DFT results

- Ba4Mg3Al in P4/mmm: GGA-PBEsol density of states within about 0.2 eV of the Fermi level 0.814 states/eV per atom, shear modulus (Hill average) 12.69 GPa, Young's modulus (Hill average) 31.39 GPa, elastic constant C11 28.11 GPa, elastic constant C12 15.29 GPa, elastic constant C13 16.21 GPa